SrAg2GeSe2S2 (space group C2) by r²SCAN (remark: signs depend on the cell's orientation) -> d14 -5.6 pC/N, d16 -2.1 pC/N, d21 -8.2 pC/N, d22 13.2 pC/N, d23 -4.0 pC/N, d25 -18.6 pC/N
Tl3SbS3 (space group R3m) by r2SCAN+rVV10 and r2SCAN (remark: signs depend on the cell's orientation) -> d15 18.2 pC/N, d22 -1.6 pC/N, d31 0.8 pC/N, d33 6.8 pC/N